- Ag$_{2}$PdLa [R3m]: PBEsol lowest zone-center optical phonon frequency (negative if imaginary) 53.88 1/cm
- In$_{5}$GaAs$_{3}$Bi$_{3}$ [P3m1]: BEEF-vdW (remark: doubtful: it includes the strain energy of another functional's geometry) ΔE$_{f}$ 0.0 eV/atom
- Zn$_{2}$Mg$_{2}$STe$_{3}$ [Pmm2], in the unit cell of Mg$_{2}$Cd$_{2}$STe$_{3}$: HSE06 theoretical electronic band gap 1.9 eV
- post-perovskite MgGeO$_{3}$: r2SCAN lattice constant a 2.809 Å, b-axis lattice constant 9.342 Å, unit cell dimension c 6.931 Å, calculated density 5.292 g/cm³, mean NN distance 1.929 Å, minimum first-shell distance around O 1.899 Å [measured: MgGeO3 (ilmenite, R-3): density = 4.97 g/cm³]
- ZnRu$_{2}$Mo [Fm-3m], 10 GPa: LDA V/N 13 A^3/atom
- PdCsO$_{6}$Br [P312]: PBEsol incompressibility 57 GPa
- SnCu$_{4}$Ag [F-43m]: PBEsol V/N 14 A^3/atom
- SnGe3Se2Te2 [Cm]: r2SCAN hole effective mass (harmonic mean over directions) 0.237 mₑ
- L21 SnNi$_{2}$Nb: PBEsol density of states N(E) averaged over approximately E$_{F}$ ± 0.2 eV 0.590 states/eV per atom, average electron speed at the Fermi level 3.978 10⁵ m/s, orientationally averaged unscreened plasma frequency 4.449 eV, direction-averaged ρλ 10.90 10⁻¹⁶ Ω m²
- FeLaSr$_{2}$O$_{6}$ [Fm-3m]: vdW-DF2 (remark: not the ground state) V/N 15 A^3/atom
- NaCl-type KBr: LDA theoretical electronic band gap 4.3 eV [measured: band gap = 7.49 eV (NaCl structure)]
- ZrCaK$_{2}$S$_{4}$ [P2/m]: r2SCAN hole effective mass (harmonic mean over directions) 0.617 mₑ